DFT results

optB88-vdW gives ordered Sc0.5Ga0.5N (R-3m) (+0.5% biaxial strain in the (10-10) plane) an energy relative to the unstrained cell of 0.586 meV/atom and a mean in-plane stress, positive in tension of 1.729 GPa.

WC predicts that SnF2 (P4_12_12) (+0.8% uniaxial strain along [100]) has a computed band gap of 3.25 eV.

vdW-DF-C09 predicts that ordered In0.5Ga0.5Te (I222) has a volume of 29.6 Å³/atom.

DFT (PBE) gives BaCaV2O6 (P4/mmm) (spins ferromagnetic) (remark: doubtful) a largest spin moment on one atom of 0.260 μB.

r²SCAN+rVV10 predicts that SnVSe4 (P2/m) (remark: doubtful: it includes the strain energy of another functional's geometry) has a formation energy of -0.55 eV/atom.

SCAN predicts that In3AlN4 (R3m) has a computed smallest direct gap of 0.289 eV.

DFT (PBE) predicts that an isolated sheet of BiSbSeTe2 has a hole mass (harmonic mean over directions) of 0.311 m_e.

DFT-LDA predicts that an isolated sheet of ZnGeSe2 (remark: doubtful) has an electron affinity of 5.47 eV.

rev-vdW-DF2 predicts that ordered Sn0.5Ge0.5S0.25Se0.75 (Pm) (+3.6% shear strain between [010] and [001]) has a hole mass (harmonic mean over directions) of 0.361 m_e, an energy relative to the unstrained cell of 1.217 meV/atom and a shear stress of 0.441 GPa.

PET-MAD-S 1.6 (machine-learned potential) gives β-MoGe2 a lowest optical phonon at the zone centre (negative if imaginary) of 182.1 cm⁻¹.

DFT (PBEsol) gives TiN (+1.5% uniaxial strain along [111], other dimensions held) a computed band gap of 0.00 eV. Measurements on unstrained TiN (rock-salt (B1), Fm-3m) find a band gap of 0 eV (a metal, no gap).

DFT-LDA predicts that L10 FeNi (remark: doubtful: it includes the strain energy of another functional's geometry) has an energy relative to the C2/m structure of -55.54 meV/atom.